r²SCAN gives KAuS$_{2}$ in Cmcm (cell parameters taken from RbAuS$_{2}$) a CBM effective mass of 0.58 mₑ.